Computed values

* a free-standing (0001) film of 4 cation layers cut from hexagonal (P-3m1) La2O3, indexed on a 3.9 × 3.9 × 6.1 Å cell, 2×2 cell, with 2 × (O added as a peroxide) on each face per 53 Å² cell: r2SCAN+rVV10 (remark: not checked against measurements) cation sublattice layer spacing L1–L2 (L1 at the surface, both faces averaged) 3.388 Å, cation sublattice layer spacing L2–L3 (L1 at the surface, both faces averaged) 3.126 Å
* freestanding (110)-oriented film of rocksalt AlN (Fm-3m, 10 cation layers thick), 2×2 supercell, 2 H2O adsorbed on each surface per 46 Å² cell: r2SCAN+rVV10 (remark: not checked against measurements) cation sublattice layer spacing L1–L2 (L1 at the surface, both faces averaged) 1.314 Å, cation sublattice layer spacing L2–L3 (L1 at the surface, both faces averaged) 1.495 Å, cation sublattice layer spacing L3–L4 (L1 at the surface, both faces averaged) 1.397 Å, cation sublattice layer spacing L4–L5 (L1 at the surface, both faces averaged) 1.440 Å, cation sublattice layer spacing L5–L6 (L1 at the surface, both faces averaged) 1.414 Å